With hybrid DFT (HSE06), we obtain for a Ru-on-In substitution in bixbyite In₂O₃ (charge +1, spin 1, on the In site with 6 O at a mean 2.18 Å, about Ci symmetry, nucleus: In with 6 O at 2.12 to 2.29 Å, 3.34 Å from the atom with the most spin, mean of 2 alike) (remark: the sign means little, as η is near 1) a NQCC of ¹¹⁵In of -134 MHz and a quadrupolar asymmetry parameter η_Q of 0.90.
Calculations on an Y-on-Hf substitution next to an In-on-Hf substitution in monoclinic HfO₂ (space group P2₁/c, No. 14) (charge -1, spin 1/2, about C1 symmetry, nucleus: In with 7 O at 2.08 to 2.50 Å, part of the defect, 2.5 Å from the atom with the most spin) with DD-PBE0 on HSE06 geometries (remark: this charge is never the stable one) yield a NQCC of ¹¹⁵In of 153 MHz and a spin density integrated over the atom's Voronoi cell of -0.002 electrons.
Calculations on a S-on-O substitution next to an In-on-Ga substitution in monoclinic Ga₂O₃ (charge +1, spin 1/2, on the O site with 3 Ga at a mean 1.91 Å and the Ga site with 6 O at a mean 2.00 Å, about C1 symmetry, nucleus: In with 5 O at 2.06 to 2.18 Å and 1 S at 2.53 Å, part of the defect, 2.53 Å from the atom with the most spin) with PBEsol on HSE06 geometries (remark: this charge is never the stable one) yield a NQCC of ¹¹⁵In of 101 MHz and a spin density integrated over the atom's Voronoi cell of 0.038 electrons.